Computed values

Formula  Space group  Case  Functional  Remark  Result  experimental value
Sr₉In₃O₂  P-3m1  neutral In_Sr (12-fold site), 28-site supercell  r2SCAN  -  average nearest-neighbor outward relaxation at the defect site 0.167 Å; largest host-atom relaxation distance 0.228 Å  -
Nb8Ni  I4/mmm  (100) surface, 4.8 Å film  r²SCAN+rVV10  doubtful  D(E) averaged from about 0.2 eV below to about 0.2 eV above E_F 1.203 states/eV per atom  -
TaNbW₄  P-3m1  -  MACE-MPA-0 (machine-learned potential)  -  volume 17 Å3/atom  -
Cs₂KCdF₆  C2/m  neutral Oᵢ, 30-atom simulation cell, with respect to the elemental phases  PBEsol  -  defect formation enthalpy ΔH_f 1.9 eV  -
Nb₂Ir₂In  P4/mbm  (100)-oriented surface, 7.7 Å thin film  r2SCAN  -  average nearest-neighbor distance 2.697 Å; extent of the slab's atomic coordinates along the surface normal 5.877 Å; shortest interatomic distance d_min 2.629 Å  -
Zn₂SiGeP₃Sb  P1  -  HISS  doubtful  m_e* 0.45 m₀  -
Rh₄NiZn  C2/m  -  r2SCAN  -  volume 13 Å3/atom  -
AlB2-type HfB2  P6/mmm  Zr substituting for Hf, 1 in 8  r2SCAN  -  substitution energy 0.0 eV  -
KCaBiI6  P312  -  r2SCAN  -  m_e* 1.05 m₀  -
Ga3Al2As3Sb2  C2  Ge substituting for As (next to 4 Al), 1 in 9  r2SCAN  doubtful  substitution energy 1.7 eV  -
Mg₅Ni  P-62m  Sn_Mg (next to 10 Mg and 2 Ni), 1-in-30 replacement  r2SCAN  -  D(E) averaged from about 0.4 eV below to about 0.4 eV above E_F 0.389 states/eV per atom  -
Sc4AsTe4  C2/m  (010) surface, 8.0 Å film  r²SCAN+SOC  -  WF 4.0 eV  -
AuCu3-type UIn₃  -  -  rVV10  -  D(E) averaged from about 0.4 eV below to about 0.4 eV above E_F 1.050 states/eV per atom; maximum spin magnetic moment on a single atom 2.369 μ_B  ordered moment 1 μB (AuCu3 type, for U, neutron diffraction or Mössbauer)
skutterudite LaRu₄As₁₂  -  Sn_As, 1-in-24 replacement  r2SCAN  -  substitution energy 1.2 eV  -
EuGe2-type barium disilicide  -  (10-11)-oriented surface, 11.6 Å thin film  PBEsol  -  WF 3.2 eV  -
Zr₃Ti₂N₅  I4/mmm  -  HSE03  -  calculated energy band gap 0.0 eV  -